With strained cells' stresses (r2SCAN), we obtain for stannite ZnAg2SiSe4 (temperature: 600, bands: hse06, carriers: holes, doping: 19) an AMSET input longitudinal modulus of 81 GPa.

Calculations on In2ZnCu2S5 (space group Cm) with strained cells' stresses (r2SCAN) yield an AMSET input longitudinal modulus of 112 GPa.

With r²SCAN, we obtain for Co4Ge3Sb6Te3 (space group R-3) (temperature: 300, carriers: electrons, doping: 19) an AMSET input longitudinal modulus of 175 GPa.

Calculations on HgAg2SiTe4 (space group Pc) with strained cells' stresses (r2SCAN) yield an AMSET input longitudinal modulus of 62 GPa.

Calculations on rutile-type MgH2 (temperature: 300, bands: hse06, carriers: electrons, doping: 19) with strained cells' stresses (r2SCAN) yield an AMSET input longitudinal modulus of 103 GPa.

Calculations on half-Heusler ScPdBi (space group F-43m) (temperature: 300, bands: hse06, carriers: holes, doping: 19) with strained cells' stresses (r2SCAN) yield an AMSET input longitudinal modulus of 152 GPa.

Calculations on TlSe-type InTlSe2 (temperature: 600, bands: hse06, carriers: electrons, doping: 19) with strained cells' stresses (r2SCAN+rVV10) yield an AMSET input longitudinal modulus of 54 GPa.

Calculations on Cu3TlS2 (space group C2/m) with strained cells' stresses (r2SCAN) yield an AMSET input longitudinal modulus of 74 GPa.

Calculations on Cd4Te3S (space group Pmm2) with strained cells' stresses (r2SCAN+rVV10) yield an AMSET input longitudinal modulus of 65 GPa.

Calculations on BiGaNaSb3 (space group Pnma) (temperature: 600, bands: hse06, carriers: electrons, doping: 19) with strained cells' stresses (r2SCAN+rVV10) yield an AMSET input longitudinal modulus of 47 GPa.

With strained cells' stresses (r2SCAN+rVV10), we obtain for Cu2TiTe3 (space group Pmmn) (temperature: 600, bands: hse06, carriers: holes, doping: 19) an AMSET input longitudinal modulus of 44 GPa.

Calculations on CuAsTe2 (space group Pnma) (temperature: 600, bands: hse06, carriers: holes, doping: 19) with strained cells' stresses (r2SCAN+rVV10) yield an AMSET input longitudinal modulus of 63 GPa.

With strained cells' stresses (r2SCAN), we obtain for ZnH2 (space group P42/mnm) (temperature: 300, bands: hse06, carriers: electrons, doping: 19) an AMSET input longitudinal modulus of 130 GPa.

With strained cells' stresses (r2SCAN), we obtain for Na3HTe (space group Pm-3m) (temperature: 900, bands: hse06, carriers: holes, doping: 19) an AMSET input longitudinal modulus of 53 GPa.

Calculations on Li6SnGeSb6Te14 (space group R3) (temperature: 600, bands: hse06, carriers: electrons, doping: 19) with strained cells' stresses (r2SCAN) yield an AMSET input longitudinal modulus of 50 GPa.

With strained cells' stresses (r2SCAN), we obtain for In4Se3 (space group Pnnm) (temperature: 600, bands: hse06, carriers: electrons, doping: 19) an AMSET input longitudinal modulus of 50 GPa.

With strained cells' stresses (r2SCAN), we obtain for Si19C4 (space group P-43n) (temperature: 900, bands: hse06, carriers: holes, doping: 19) an AMSET input longitudinal modulus of 194 GPa.

Calculations on GaGeAsTe (space group R3m) (temperature: 300, bands: hse06, carriers: electrons, doping: 19) with strained cells' stresses (r2SCAN+rVV10) yield an AMSET input longitudinal modulus of 61 GPa.

With strained cells' stresses (r2SCAN+rVV10), we obtain for AlYLa2Te6 (space group Cmc2_1) (temperature: 900, bands: hse06, carriers: holes, doping: 19) an AMSET input longitudinal modulus of 65 GPa.

Calculations on ZnAs (space group P2_1/c) (temperature: 300, bands: hse06, carriers: electrons, doping: 19) with strained cells' stresses (r2SCAN) yield an AMSET input longitudinal modulus of 123 GPa.

With strained cells' stresses (r2SCAN), we obtain for AlGaAuCuTe4 (space group I-4) (temperature: 600, bands: hse06, carriers: holes, doping: 19) an AMSET input longitudinal modulus of 87 GPa.

With strained cells' stresses (r2SCAN+rVV10), we obtain for SnGeSe2 (space group P2_1/c) (temperature: 600, bands: hse06, carriers: electrons, doping: 19) an AMSET input longitudinal modulus of 57 GPa.

Calculations on stannite HgCu2SiTe4 (temperature: 300, bands: hse06, carriers: holes, doping: 19) with strained cells' stresses (r2SCAN+rVV10) yield an AMSET input longitudinal modulus of 89 GPa.

With strained cells' stresses (r2SCAN+rVV10), we obtain for MoTe2 (space group R-3m) (temperature: 600, bands: hse06, carriers: electrons, doping: 19) an AMSET input longitudinal modulus of 68 GPa.

Calculations on wurtzite BeTe (space group P6_3mc) (temperature: 300, bands: hse06, carriers: holes, doping: 19) with strained cells' stresses (r2SCAN) yield an AMSET input longitudinal modulus of 116 GPa.

With strained cells' stresses (r2SCAN+rVV10), we obtain for AuCdCuSiTe4 (space group I-4) (temperature: 300, bands: hse06, carriers: electrons, doping: 19) an AMSET input longitudinal modulus of 82 GPa.

With strained cells' stresses (r2SCAN), we obtain for LaP (space group P63/mmc) (temperature: 900, bands: hse06, carriers: electrons, doping: 19) an AMSET input longitudinal modulus of 133 GPa.

With strained cells' stresses (r2SCAN), we obtain for pyrite-type GeO2 (temperature: 300, bands: hse06, carriers: electrons, doping: 19) an AMSET input longitudinal modulus of 509 GPa.

With strained cells' stresses (r2SCAN), we obtain for Sc3Cu2AgSe6 (space group P31m) (temperature: 900, bands: hse06, carriers: holes, doping: 19) an AMSET input longitudinal modulus of 104 GPa.

With strained cells' stresses (r2SCAN), we obtain for AlGa12InN14 (space group Pmc2_1) an AMSET input longitudinal modulus of 338 GPa.

Calculations on AuAgSiSe3 (space group Cc) (temperature: 600, bands: hse06, carriers: electrons, doping: 19) with strained cells' stresses (r2SCAN) yield an AMSET input longitudinal modulus of 41 GPa.

With strained cells' stresses (r2SCAN+rVV10), we obtain for GaSi2AsTe6 (space group R3) (temperature: 600, bands: hse06, carriers: holes, doping: 19) an AMSET input longitudinal modulus of 51 GPa.